First-principles data

As on Ga's site with added H near the interface of Al2O3 on As-terminated In0.5Ga0.5As(001), depth 5.5 Å in the In0.5Ga0.5As, upper As-terminated (001) face against Al2O3, interface 1 by DFT (r2SCAN) (remark: one site in one model; one charge is only metastable; the same calculation in HSE06 missed its lab check) => transition level above valence band of In0.5Ga0.5As (0/-1) 0.37 eV
As vacancy near the interface of pseudomorphic In0.5Ga0.5As on InP(001), depth in In0.5Ga0.5As = 6.6 Å relative to interface 1, first-shell neighbours 2×Ga, 2×In by hybrid DFT (HSE06) (remark: one site in one model; one charge is only metastable; the defect moves or rebonds away from this site; not converged with the cell's size; this method missed its lab check) => transition level above valence band of In0.5Ga0.5As (-1/-3) 1.07 eV, transition level below conduction band of In0.5Ga0.5As (-1/-3) -0.55 eV, transition level above valence band of InP (-1/-3) 1.53 eV, transition level below conduction band of InP (-1/-3) -0.21 eV, transition level above valence band of In0.5Ga0.5As (-2/-3) 0.97 eV, transition level below conduction band of In0.5Ga0.5As (-2/-3) -0.46 eV